At the DFT-r2SCAN level, HfZrC (space group R-3m) shows a root-mean-square Fermi velocity of 3.22 10⁵ m/s, a plasma frequency along a of 3.15 eV, a plasma frequency along b of 3.15 eV, a plasma frequency along c of 1.30 eV and a ratio of the middle to the lowest plasma frequency of 2.4. At the DFT-r2SCAN level, B1 silicon carbide shows a root-mean-square Fermi velocity of 4.27 10⁵ m/s, a plasma frequency along a of 2.80 eV, a plasma frequency along b of 2.80 eV and a plasma frequency along c of 2.80 eV. According to DFT-r2SCAN, V3GeC2 (space group P6_3/mmc) has a root-mean-square Fermi velocity of 2.76 10⁵ m/s, a plasma frequency along a of 3.97 eV, a plasma frequency along b of 3.97 eV and a plasma frequency along c of 2.83 eV. According to DFT-r2SCAN, In2MoS2 (space group P6_3/mmc) has a root-mean-square Fermi velocity of 11.03 10⁵ m/s, a plasma frequency along a of 7.55 eV, a plasma frequency along b of 7.55 eV, a plasma frequency along c of 2.75 eV and a mean plasma frequency within the layers in r2SCAN of 7.55 eV. At the DFT-r2SCAN level, ordered Ga0.2Al0.8 (space group I4/mmm) shows a root-mean-square Fermi velocity of 15.10 10⁵ m/s, a plasma frequency along a of 11.54 eV, a plasma frequency along b of 11.54 eV and a plasma frequency along c of 11.40 eV. At the DFT-r2SCAN level, Ag5Te4 (space group Pmm2) shows a root-mean-square Fermi velocity of 4.87 10⁵ m/s, a plasma frequency along a of 3.78 eV, a plasma frequency along b of 3.93 eV and a plasma frequency along c of 2.72 eV. According to DFT-r2SCAN, MgCu3H (space group Pm-3m) has a root-mean-square Fermi velocity of 10.82 10⁵ m/s, a plasma frequency along a of 7.88 eV, a plasma frequency along b of 7.88 eV and a plasma frequency along c of 7.88 eV. According to DFT-r2SCAN, Lu3HfN4 (space group Pm-3m) has a root-mean-square Fermi velocity of 9.88 10⁵ m/s, a plasma frequency along a of 4.99 eV, a plasma frequency along b of 4.99 eV and a plasma frequency along c of 4.99 eV. According to DFT-r2SCAN, Lu3As2Se (space group Immm) has a root-mean-square Fermi velocity of 8.61 10⁵ m/s, a plasma frequency along a of 4.21 eV, a plasma frequency along b of 4.67 eV and a plasma frequency along c of 4.48 eV. According to DFT-r2SCAN, LiGa4GeO8 (space group F-43m) has a root-mean-square Fermi velocity of 4.68 10⁵ m/s, a plasma frequency along a of 2.45 eV, a plasma frequency along b of 2.45 eV and a plasma frequency along c of 2.45 eV. According to DFT-r2SCAN, AlB2-type yttrium diboride has a root-mean-square Fermi velocity of 6.63 10⁵ m/s, a plasma frequency along a of 5.40 eV, a plasma frequency along b of 5.40 eV and a plasma frequency along c of 4.78 eV. According to DFT-r2SCAN, Pt2Au4Ga (space group Cmmm) has a root-mean-square Fermi velocity of 6.47 10⁵ m/s, a plasma frequency along a of 4.08 eV, a plasma frequency along b of 2.52 eV and a plasma frequency along c of 4.69 eV. At the DFT-r2SCAN level, TaW (space group Pm-3m) shows a root-mean-square Fermi velocity of 7.21 10⁵ m/s, a plasma frequency along a of 8.06 eV, a plasma frequency along b of 8.06 eV and a plasma frequency along c of 8.06 eV. According to DFT-r2SCAN, CsHo2Te3 (space group P-3m1) has a root-mean-square Fermi velocity of 6.15 10⁵ m/s and a ratio of the middle to the lowest plasma frequency of 5.0. According to DFT-r2SCAN, Ta4Be2C5 (space group P-3m1) has a root-mean-square Fermi velocity of 6.93 10⁵ m/s, a plasma frequency along a of 5.86 eV, a plasma frequency along b of 5.86 eV and a plasma frequency along c of 2.78 eV. At the DFT-r2SCAN level, Ag5CdSi (space group P4/mmm) shows a root-mean-square Fermi velocity of 10.65 10⁵ m/s, a plasma frequency along a of 7.21 eV, a plasma frequency along b of 7.21 eV and a plasma frequency along c of 6.79 eV. At the DFT-r2SCAN level, TiTaC2 (space group P4/mmm) shows a root-mean-square Fermi velocity of 7.57 10⁵ m/s, a plasma frequency along a of 6.30 eV, a plasma frequency along b of 6.30 eV and a plasma frequency along c of 6.39 eV. At the DFT-r2SCAN level, MgHf3N4 (space group Pm-3m) shows a root-mean-square Fermi velocity of 11.70 10⁵ m/s, a plasma frequency along a of 6.71 eV, a plasma frequency along b of 6.71 eV and a plasma frequency along c of 6.71 eV. According to DFT-r2SCAN, CsBa2Ir (space group Cmcm) has a root-mean-square Fermi velocity of 3.25 10⁵ m/s, a plasma frequency along a of 2.25 eV, a plasma frequency along b of 1.68 eV and a plasma frequency along c of 2.33 eV. At the DFT-r2SCAN level, V5PS3 (space group Cm) shows a root-mean-square Fermi velocity of 1.89 10⁵ m/s, a plasma frequency along a of 1.65 eV, a plasma frequency along b of 2.18 eV and a plasma frequency along c of 1.54 eV. According to DFT-r2SCAN, AlB2-type tantalum diboride has a root-mean-square Fermi velocity of 9.96 10⁵ m/s, a plasma frequency along a of 9.35 eV, a plasma frequency along b of 9.35 eV and a plasma frequency along c of 9.64 eV. At the DFT-r2SCAN level, Hf3Mo (space group R-3m) shows a root-mean-square Fermi velocity of 4.01 10⁵ m/s, a plasma frequency along a of 5.38 eV, a plasma frequency along b of 5.38 eV and a plasma frequency along c of 6.25 eV. According to DFT-r2SCAN, DyNiAl4 (space group Cmcm) has a root-mean-square Fermi velocity of 6.12 10⁵ m/s and a ratio of the middle to the lowest plasma frequency of 1.6. According to DFT-r2SCAN, Al2Si (space group P6_3/mmc) has a root-mean-square Fermi velocity of 13.17 10⁵ m/s, a plasma frequency along a of 10.10 eV, a plasma frequency along b of 10.10 eV and a plasma frequency along c of 10.30 eV.